Formula & Symmetry & Theory & Total magnetic moment per atom [μB/atom] \\
\hline
CoRuO2(BO3) & P212121 & r²SCAN+U & 0.0 \\